Computed values

DFT-r2SCAN gives YSc<sub>2</sub>Se<sub>3</sub> [No. 71] (remark: metallic, and in good metals electrons carry most of the heat) a bulk over shear modulus of 2.08, a longitudinal sound speed of 5.14 km/s, a transverse sound speed of 2.78 km/s, a mean sound speed of 3.10 km/s, a Debye temperature of 332 K and a minimum lattice thermal conductivity of 0.77 W/(m K).